Calculated properties

Compound & Space group & Method & Density of states N(E) averaged over approximately E$_{F}$ ± 0.4 eV [states/eV per atom] \\
\hline
Nb$_{2}$Ru$_{6}$B & Fm$\bar{3}$m, no. 225 & MVS & 0.714 \\